Computed values

GGA-PBE run on tetragonal MoGeSi (I4mm) finished: volume = 14.5 Å³/atom